4H-silicon carbide, O substitutional on C, 4H phase, O displaced from the C h site on relaxation, 1×10²⁰ neutral defects per cm³, isotropic average by r2SCAN + T-matrix and Boltzmann transport (remark: this method missed its lab check; rough, as a distortion around the defect is nearly unstable) => relative reduction in κph (300 K) 73 %, additional thermal resistivity at 300 K 6.3 m K/kW